## SnS in Cmc21, -1.5% biaxial strain in the (001) plane
r2SCAN+rVV10 results
lattice constant a: 3.921 Å
lattice constant b: 11.30 Å
lattice constant c: 4.407 Å
density: 5.128 g/cm³
mean distance to the nearest neighbour: 2.607 Å
shortest distance from S to its first shell of neighbours: 2.607 Å
measured: unstrained SnS (herzenbergite, Pnma): density 5.197 g/cm³ (calculated from cell, X-ray)